| compound | case | method | remark | result |
|---|---|---|---|---|
| clean (100) surface of Si$_{0.5}$Ge$_{0.5}$ with p(2×2) ordering of buckled dimers | reaction Si3H8 → SiH2(SiH3)* + SiH3*, 1.22 nm² cell | optB88-vdW//r²SCAN+rVV10 | not checked against measurements; one random arrangement of the alloy | ΔE$_r$ for forming the adsorbed products from the non-interacting reactants -2.21 eV |
| amorphous Al$_2$O$_3$ with a surface F density of 7.2 nm⁻² | reaction F* + Hf(NEtMe)4 → NEtMe* + HfF(NEtMe)3 (Hf(NEtMe)4 = tetrakis(ethylmethylamido)hafnium), 2.22 nm² cell | optB88-vdW//r²SCAN+rVV10 | not checked against measurements; one patch of a glass that a learned potential made; the slab has a lower form | ΔE$_r$ for forming the adsorbed products from the non-interacting reactants -1.58 eV; ΔE$_r$ for non-interacting reactants going to non-interacting products -0.34 eV; by-product desorption energy 1.24 eV |
| β-Si$_3$N$_4$(0001) with Si-H and NH surface densities of 6.0 and 6.0 nm⁻² | reaction Si-H* + Ru(EtCp)2 → Si-Ru(EtCp)* + EtCpH (Ru(EtCp)2 = bis(ethylcyclopentadienyl)ruthenium), 1.50 nm² cell | rev-vdW-DF2//r²SCAN+rVV10 | not checked against measurements | ΔE$_r$ for forming the adsorbed products from the non-interacting reactants 1.42 eV; ΔE$_r$ for non-interacting reactants going to non-interacting products 1.88 eV; by-product desorption energy 0.46 eV |
| OH-terminated a-WO$_3$ (4.1 OH/nm²) as a model for tungsten native oxide | reaction Ru(EtCp)(dmpd) → C14H19Ru* + H* (by C-H scission; Ru(EtCp)(dmpd) = (2,4-dimethylpentadienyl)(ethylcyclopentadienyl)ruthenium), 1.46 nm² cell | optB88-vdW//r²SCAN+rVV10 | not checked against measurements; its electronic state is in doubt; one patch of a glass that a learned potential made | reaction energy before product desorption, relative to the separated reactants, with the surface annealed -0.09 eV |
| clean (110) surface of tungsten | reaction Si(OH)(OtBu)3 → Si(OtBu)3* + OH* (Si(OH)(OtBu)3 = tris(tert-butoxy)(hydroxy)silane) at a full inhibitor layer of (dimethylamino)trimethylsilane (bound by SiMe3(NMe2) → SiC5H14N* + ½ H2; 2.0 per nm²), 1.48 nm² cell | rev-vdW-DF2//r²SCAN+rVV10 | not checked against measurements; a product has no bond to the surface, and might desorb; other bonds change too | ΔE$_r$ for forming the adsorbed products from the non-interacting reactants -0.40 eV |
| a-MoO$_3$ with 4.1 OH/nm² (Mo native oxide model) | reaction [C2H5O]* + HfCl4 → Cl* + [C2H5O]HfCl3 at a full inhibitor layer of ethanol (bound by EtOH + OH* → C2H5O* + H2O; 3.4 per nm²), 1.46 nm² cell | rev-vdW-DF2//r²SCAN+rVV10 | not checked against measurements; one patch of a glass that a learned potential made | ΔE$_r$ for forming the adsorbed products from the non-interacting reactants -0.74 eV; ΔE$_r$ for non-interacting reactants going to non-interacting products 0.05 eV |
| germanium (100) surface, 2×1 dimer reconstruction, with one hydrogen atom on each dimer atom | reaction Ge-H* + HfCl4 → Ge-Cl* + HfHCl3, 1.28 nm² cell | rev-vdW-DF2//r²SCAN+rVV10 | not checked against measurements | ΔE$_r$ for forming the adsorbed products from the non-interacting reactants 0.55 eV; ΔE$_r$ for non-interacting reactants going to non-interacting products 1.23 eV; by-product desorption energy 0.68 eV |
| hydroxylated m-ZrO$_2$($\bar{1}$11) with 4.5 bridging OH/nm² | reaction [C2H5O]* + Ru(tmm)(CO)3 → [C2H5O]Ru(tmm)(CO)2* + CO (Ru(tmm)(CO)3 = tricarbonyl(trimethylenemethane)ruthenium) at a full inhibitor layer of ethanol (bound by EtOH + OH* → C2H5O* + H2O; 4.5 per nm²), less one molecule per cell,, 1.33 nm² cell | HSE06-D3(BJ)//r²SCAN+rVV10 | not checked against measurements | ΔE$_r$ for forming the adsorbed products from the non-interacting reactants 0.77 eV; ΔE$_r$ for non-interacting reactants going to non-interacting products 0.84 eV |
| bare TiN(100) | reaction [C3H4F3S]* + MoO2Cl2 → Cl* + [C3H4F3S]MoO2Cl at a full inhibitor layer of CF3C2H4SH (bound by CF3C2H4SH → C3H4SF3* + ½ H2; 5.6 per nm²), 1.78 nm² cell | r²SCAN+rVV10 | not checked against measurements; in the adsorbed product the ligand only bridges to the surface; other bonds change too | ΔE$_r$ for forming the adsorbed products from the non-interacting reactants -0.79 eV |
| distorted bare cubic TaN(100) surface | reaction HfCpCl3 → C5H4Cl3Hf* + H* (by C-H scission, on the surface's metal atoms; HfCpCl3 = trichloro(cyclopentadienyl)hafnium), 1.54 nm² cell | optB88-vdW//r²SCAN+rVV10 | not checked against measurements; a structure isn't fully relaxed; its electronic state is in doubt; the ideal slab's distortion is peculiar to this cell | ΔE$_r$ for forming the adsorbed products from the non-interacting reactants -3.67 eV |
| a-HfO$_2$ (6.7 OH/nm²) | reaction HfCl4 → HfCl3* + Cl* at a full inhibitor layer of butyltrihydroxysilane (bound by Si(nBu)(OH)3 + OH* → SiC4H11O3* + H2O; 4.2 per nm²), less one molecule per cell,, 1.19 nm² cell | optB88-vdW//r²SCAN+rVV10 | not checked against measurements; one patch of a glass that a learned potential made; other bonds change too; the inhibitors move aside, over an unknown barrier; the reference layer relaxed to a lower form | ΔE$_r$ for forming the adsorbed products from the non-interacting reactants -1.63 eV |
| hydroxylated rutile SnO$_2$(110), with 4.7 terminal OH and 4.7 bridging OH per nm² | reaction O-H* + Ru(tmm)(CO)3 → O-Ru(CO)3(tmm·H)* (Ru(tmm)(CO)3 = tricarbonyl(trimethylenemethane)ruthenium), 1.29 nm² cell | optB88-vdW//r²SCAN+rVV10 | not checked against measurements; other bonds change too; sensitive to the slab's thickness | ΔE$_r$ for forming the adsorbed products from the non-interacting reactants -0.46 eV |
| clean (0001) surface of ruthenium | reaction [C7H5O2]* + Ru(tmm)(CO)3 → [C7H5O2]Ru(tmm)(CO)2* + CO (Ru(tmm)(CO)3 = tricarbonyl(trimethylenemethane)ruthenium) at a full inhibitor layer of benzoic acid (bound by PhCOOH → C7H5O2* + ½ H2; 1.9 per nm²), 1.57 nm² cell | optB88-vdW//r²SCAN+rVV10 | not checked against measurements | ΔE$_r$ for forming the adsorbed products from the non-interacting reactants 0.52 eV; ΔE$_r$ for non-interacting reactants going to non-interacting products 0.74 eV |
| amorphous Si$_2$N$_2$O (1.7 NH$_2$/nm², 3.4 OH/nm², 3.4 NH/nm²) | reaction N-H* + Ru(dmbd)(CO)3 → N-Ru(CO)3(dmbd·H)* (Ru(dmbd)(CO)3 = tricarbonyl(2,3-dimethylbutadiene)ruthenium), 1.18 nm² cell | optB88-vdW//r²SCAN+rVV10 | not checked against measurements; its edge-sharing tetrahedra may be unusually reactive; one patch of a glass that a learned potential made; the slab has a lower form | ΔE$_r$ for forming the adsorbed products from the non-interacting reactants 0.47 eV |
| hydroxylated hexagonal La2O3(0001), with 10.0 OH per nm² | reaction C6H6N* + H* → aniline at a full inhibitor layer of aniline (bound by aniline + OH* → C6H6N* + H2O; 3.3 per nm²), 1.20 nm² cell | HSE06-D3(BJ)//r²SCAN+rVV10 | r2SCAN+rVV10 missed its lab check on layers' densities and losses; other bonds change too; the slab has a lower form; the surface has many forms, and lower ones may exist | energy change of reaction, with the gaseous product released from the surface 1.60 eV; by-product desorption energy 1.14 eV |
| NH$_2$- and H-passivated Si(100)-(2×1) with one of each on every dimer and the NH$_2$ groups lined up on a single side of the row | reaction Ru(dmbd)(CO)3 → Ru(dmbd)(CO)2* + CO (Ru(dmbd)(CO)3 = tricarbonyl(2,3-dimethylbutadiene)ruthenium), 1.18 nm² cell | optB88-vdW//r²SCAN+rVV10 | not checked against measurements | ΔE$_r$ for forming the adsorbed products from the non-interacting reactants 0.33 eV; ΔE$_r$ for non-interacting reactants going to non-interacting products 0.52 eV; by-product desorption energy 0.19 eV |
| Cu$_2$O(100) with a bridging OH density of 5.6 nm⁻², as a model of the native oxide on Cu | reaction O-H* + hexyne → O-(hexyne·H)* (with one of the surface's O pulled off it and onto the C; hexyne = 3-hexyne), 1.43 nm² cell | optB88-vdW//r²SCAN+rVV10 | not checked against measurements | ΔE$_r$ for forming the adsorbed products from the non-interacting reactants -1.40 eV |
| a-SiO$_2$ (4.1 OH/nm²) | reaction [C8H17O3P]H* + HfCp(NMe2)3 → [C8H17O3P]Hf(C5H5)(NMe2)2* + HNMe2 (HfCp(NMe2)3 = (cyclopentadienyl)tris(dimethylamido)hafnium) at a full inhibitor layer of octylphosphonic acid (bound by OctPO3H2 + OH* → PC8H18O3* + H2O; 4.1 per nm²), less one molecule per cell,, 1.45 nm² cell | HSE06-D3(BJ)//r²SCAN+rVV10 | not checked against measurements; one patch of a glass that a learned potential made; the reference layer relaxed to a lower form; the slab has a lower form | ΔE$_r$ for non-interacting reactants going to non-interacting products -0.73 eV |
| clean (110) surface of molybdenum | reaction Si(OH)(OtBu)3 → Si(OtBu)3* + OH* (Si(OH)(OtBu)3 = tris(tert-butoxy)(hydroxy)silane) at a full inhibitor layer of (dimethylamino)trimethylsilane (bound by SiMe3(NMe2) → SiC5H14N* + ½ H2; 2.0 per nm²), 1.54 nm² cell | optB88-vdW//r²SCAN+rVV10 | not checked against measurements; a product has no bond to the surface, and might desorb; other bonds change too; the inhibitors move aside, over an unknown barrier | ΔE$_r$ for forming the adsorbed products from the non-interacting reactants -1.63 eV |
| bare Pt(111) | reaction C4H9S* → C4H9* + S* at a full inhibitor layer of butanethiol (bound by BuSH → C4H9S* + ½ H2; 5.4 per nm²), 1.67 nm² cell | rev-vdW-DF2//r²SCAN+rVV10 | r2SCAN+rVV10 missed its lab check on layers' densities and losses; the products may lie far above their lowest places; the reference surface relaxed to a lower form | energy of reaction to the adsorbed products 0.11 eV |
| amorphous RuO$_2$ film on Ru(0001) bearing 3.8 OH/nm² (model of the native oxide on Ru) | reaction Ru(chd)(CO)3 → RuC9H8O3* (in which its C bonds to the surface's O; Ru(chd)(CO)3 = tricarbonyl(1,3-cyclohexadiene)ruthenium), 1.57 nm² cell | r²SCAN+rVV10 | not checked against measurements; one patch of a glass that a learned potential made | ΔE$_r$ for forming the adsorbed products from the non-interacting reactants -1.63 eV |
| amorphous Ta2O5 with 4.7 OH per nm², carrying the product of O-H* + Mo(C6H6)2 → O-Mo(C6H6)(C6H6·H)* | reaction Mo(C6H6)(C6H6·H)* + H2 → MoH(C6H6)(C6H6·H)* + H* (with that H on an atom that held the fragment), 1.27 nm² cell | r²SCAN+rVV10 | not checked against measurements; a product has no bond to the surface, and might desorb; one patch of a glass that a learned potential made; other bonds change too; the slab has a lower form | ΔE$_r$ for forming the adsorbed products from the non-interacting reactants 0.01 eV |
| clean (111) surface of copper | reaction TiBr4 → TiBr3* + Br* at a full inhibitor layer of butanethiol (bound by BuSH → C4H9S* + ½ H2; 6.1 per nm²), 1.48 nm² cell | rev-vdW-DF2//r²SCAN+rVV10 | not checked against measurements; a product has no bond to the surface, and might desorb; includes a rearrangement of the surface; the inhibitors move aside, over an unknown barrier | ΔE$_r$ for forming the adsorbed products from the non-interacting reactants -0.46 eV |
| wurtzite CoO(0001) with 5.7 bridging OH per nm² (a model of cobalt's native oxide), carrying the product of MoOF4 → MoOF3* + F* | reaction MoOF3* + H2 → MoHOF2* + HF, 1.40 nm² cell | r²SCAN+rVV10 | not checked against measurements; the precursor's own reaction is doubtful | ΔE$_r$ for forming the adsorbed products from the non-interacting reactants 0.94 eV; ΔE$_r$ for non-interacting reactants going to non-interacting products 1.57 eV; overall reaction energy, separated reactants to separated products (annealed surface) 1.28 eV; by-product desorption energy 0.63 eV |
| clean tungsten-terminated WC(0001) | reaction MoF6 → MoF4* + F* + F* (in which further bonds part too), 0.88 nm² cell | r²SCAN+rVV10 | not checked against measurements; other bonds change too | reaction energy before product desorption, relative to the separated reactants, with the surface annealed -5.58 eV |